DFT results

## hexagonal Cs2Fe2O3Se (#187)
r²SCAN results
largest atomic moment: 3.39 μB
magnetisation: 0.00 T
lead of parallel spins over the best other order: -541.7 meV per magnetic atom

## monoclinic Ca2MnCrO6 (#14)
r2SCAN+U results
remark: the magnetic order is undecided
largest atomic moment: 2.48 μB
magnetisation: 0.11 T
lead of parallel spins over the best other order: -29 meV per magnetic atom

## tetragonal Ba4Mn2Ti3As2O9 (#107)
r2SCAN+rVV10 results
largest atomic moment: 3.74 μB
magnetisation: 0.00 T
size of the spin polarisation at Fermi level: 0.0 %
lead of parallel spins over the best other order: -485 meV per magnetic atom

## rhombohedral TlCuFe2O4 (#148)
r2SCAN+rVV10 results
largest atomic moment: 3.51 μB
magnetisation: 0.00 T
lead of parallel spins over the best other order: -434 meV per magnetic atom

## monoclinic Cr3NbO8 (#14)
r2SCAN+U results
largest atomic moment: 2.11 μB
magnetisation: 0.67 T
size of the spin polarisation at Fermi level: 100 %
lead of parallel spins over the best other order: 18.6 meV per magnetic atom

## tetragonal Li4MnO4F (#82)
HSE results
largest atomic moment: 1.56 μB
magnetisation: 0.23 T
lead of parallel spins over the best other order: 1 meV per magnetic atom

## LiEuAlF6 (F-43m)
r2SCAN+rVV10 results
largest atomic moment: 6.86 μB
magnetisation: 0.76 T
lead of parallel spins over the best other order: 1 meV per magnetic atom

## MnTcI2Br4 (P1)
r2SCAN+U results
remark: the magnetic order is undecided
largest atomic moment: 4.53 μB
magnetisation: 0.00 T
lead of parallel spins over the best other order: -12.3 meV per magnetic atom

## SrNi3O6 (R-3c)
r2SCAN+U results
largest atomic moment: 1.67 μB
magnetisation: 0.00 T
lead of parallel spins over the best other order: -4 meV per magnetic atom

## orthorhombic Fe2O3 (diiron trioxide) (#36)
r2SCAN+U results
largest atomic moment: 3.63 μB
magnetisation: 0.00 T
lead of parallel spins over the best other order: -334 meV per magnetic atom
observed: Fe2O3 (α, corundum, R-3c): ordered moment 5 μB (for Fe, approximate, neutron diffraction); Fe2O3 (γ, maghemite, spinel, Fd-3m): saturation magnetisation 0.503 T (298 K, approximate, bulk value)

## Cr2OBr2 (Fddd)
r2SCAN+rVV10 results
largest atomic moment: 3.05 μB
magnetisation: 0.00 T
lead of parallel spins over the best other order: -62 meV per magnetic atom

## monoclinic thulium nickelate
r2SCAN+U results
remark: 4f moments left out
largest atomic moment: 1.48 μB
magnetisation: 0.23 T
lead of parallel spins over the best other order: 26 meV per magnetic atom